r2SCAN+D4+SOC predicts that substitutional cadmium on the zinc site (site 2 of 3) in Hg5Zn3Te8 (P1) (substitution level 1/6) (remark: doubtful: it includes the strain energy of another functional's geometry) has a substitution energy E_sub of -0.03 eV. optB88-vdW gives a neutral platinum-on-lanthanum antisite defect (14-fold site) in La3Pt2 (R-3) (La-rich environment, 30 atoms per supercell) (remark: doubtful: it includes the strain energy of another functional's geometry) a formation energy of 1.43 eV. r2SCAN+rVV10 predicts that a neutral tin vacancy (site 2 of 5) in Sn5Ge3Si4 (Pm) (24-atom simulation cell) has a mean density of states in a window of roughly ±0.4 eV centred on EF of 0.233 states/eV per atom. sX-LDA gives Ge2Si7C (R3m) a theoretical band gap Eg of 0.00 eV. r2SCAN+SOC predicts that BaCa3Pd(10-10) (P6_3/mmc) (21.1-Å-thick slab) has a theoretical band gap Eg of 0.00 eV. PET-OMat-S (machine-learned potential) predicts that Pt2Cu5Ge (Pbam) has a modulus of rigidity (Hill average) of 51.71 GPa, a VRH Young's modulus of 140.0 GPa, an isotropic Poisson ratio (VRH) of 0.354, a longitudinal acoustic velocity (polycrystalline average) of 4.325 km/s, a transverse elastic wave velocity in the polycrystal of 2.058 km/s and a θD^el of 291.1 K. r2SCAN gives cobalt phosphosulfide(010) (P2_1/c) (13.4-Å-thick slab) an E_vac − E_VBM of 5.13 eV. r2SCAN+SOC predicts that Au3In4Sb2 (Immm) (remark: doubtful: it includes the strain energy of another functional's geometry) has an enthalpy of formation of -0.18 eV per atom. MS1 gives Pb2CdSeTe2(11-20) (P3m1) (4.4-Å-thick slab) (remark: doubtful: it includes the strain energy of another functional's geometry) a surface energy per unit area of 0.13 J/m². DSH predicts that a neutral native selenium interstitial in Be2CdZn2Se5 (R3m) (40-atom simulation cell) has a theoretical widest band gap in the vicinity of the Fermi level of 2.836 eV and a theoretical energy of the lowest unoccupied state relative to the highest occupied state of 2.836 eV. LDA predicts that a neutral lead vacancy (site 3 of 4) in Pb7S5Se2 (R-3m) (pure-element reservoirs, 42-atom supercell) (remark: doubtful: it includes the strain energy of another functional's geometry) has a formation energy of 2.48 eV. WC predicts that ScPdGa(10-10) (P-62m) (18.9-Å-thick slab) has a mean density of states in a window of roughly ±0.2 eV centred on EF of 0.698 states/eV per atom. r2SCAN gives a neutral Ta vacancy in Cs2TaBr6 (Fm-3m) (36-atom cell) an average outward movement of the atoms coordinating the defect site of 0.458 angstrom and a maximum atomic displacement in the host lattice of 0.458 angstrom. HSE06+D3(BJ) gives V2CS2 (R-3m) a mean density of states in a window of roughly ±0.4 eV centred on EF of 0.262 states/eV per atom. r2SCAN+rVV10 gives substitutional manganese on the nickel site in IrNi3Si4 (R3) (substitution level 1/12) a mean density of states in a window of roughly ±0.4 eV centred on EF of 0.291 states/eV per atom. HSE06 predicts that Fe2Co2PtNi (P-3m1) has a theoretical band gap Eg of 0.00 eV.